* hydroxylated α-cristobalite SiO2(101) with 4.9 single silanols per nm², etch step (*O)2SiF2 + HCl(g) + H2O(g) → (*O)SiClF2 + *OH + H2O(g) (HCl breaking the Si-O back bond, with H2O as the proton's relay; once the site has reacted with 1 HF), A = 1.63 nm² per surface cell: RPBE//r2SCAN+rVV10 (remark: not checked against measurements; a better way to the gas may need less) energy of the desorbed gaseous product relative to its adsorbed state 0.34 eV
* Rh/Rh(111), single adatom at an A-type step with alternating Rh and Ni edge atoms: transition-state theory on PBEsol (remark: the same calculation in r2SCAN+rVV10 missed its lab check on barriers; the added element's arrangement is assumed) edge-diffusion jump rate per path along the base of the step at 25 °C 0.0046 s⁻¹, edge-diffusion jump rate per path along the base of the step at 100 °C 4.9 s⁻¹, edge-diffusion jump rate per path along the base of the step at 250 °C 14000 s⁻¹, edge-diffusion jump rate per path along the base of the step at 400 °C 1.2e+06 s⁻¹
* gas-phase dissociative ionization e⁻ + i-C3F7I → i-C3F7 + I⁺ + 2 e⁻, parent molecule: heptafluoro-2-iodopropane: PBE0-D3(BJ)//ωB97X-D3(BJ) 0 K thermochemical threshold energy 12.38 eV
* cleavage of the RuO(OH)–O bond in gas-phase RuO2(OH): B2GP-PLYP-D3(BJ)//ωB97X-D3(BJ) (remark: not checked against measurements; a ground state's spin is unsure) bond dissociation energy at 0 K 5.07 eV
* interstitial Cr inside the layer in free-standing monolayer 2H-MoS2: rev-vdW-DF2 (remark: the same atoms are lower as another defect; its spin or shape changed in this method; not checked against measurements) binding energy of the free neutral atom to the sheet (positive if bound) 0.61 eV
* intact In–O bond near the amorphous Al2O3/amorphous InGaZnO4 interface, 2.0 Å into the amorphous InGaZnO4 from interface 1, total charge 0, reaction: In-O + NH3 → In-NH2 + H-O: HSE06 (remark: one path at one site in one model; the bonds that change differ from those named; an end point may not be fully relaxed; the path dips below its end; not checked against measurements) formation energy of the final state from the neutral site and gas-phase NH3 0.69 eV
* zinc-blende GaP in F-43m, cubic, Ga vacancy, charge 0, spin 3/2, about Td symmetry, nucleus: Ga with 4 P at 2.36 Å, 4.58 Å from the atom with the most spin, mean of 12 alike: HSE06 (remark: the isotropic part lacks core polarization) smallest-magnitude principal value of the ⁶⁹Ga hyperfine tensor -3.14 MHz, intermediate-magnitude principal value of the ⁶⁹Ga hyperfine tensor -3.29 MHz, largest-magnitude principal value of the ⁶⁹Ga hyperfine tensor -3.51 MHz
* Cu in Fm-3m, cubic, Ag on Cu's site at the extrinsic stacking fault on (111): r2SCAN (remark: not checked against measurements) E_seg at the site nearest the fault plane, negative for binding -0.008 eV, ΔE_seg (most favorable site near the fault, negative = segregation favored) -0.011 eV